Simulation summary

crystal; space group; case; functional; ionization potential [eV]
monoclinic Ca2O12Si4Zr(010) surface; P21/m; terminated by a half-occupied layer of CaZr, with 2 O beneath, from the bulk band edges; HSE06; 6.90